First-principles data

[r2SCAN] La2RuIr3As4 (P-4m2): shortest Ir–As bond length = 2.46 Å, shortest Ru–As bond length = 2.53 Å, shortest La–As bond length = 3.24 Å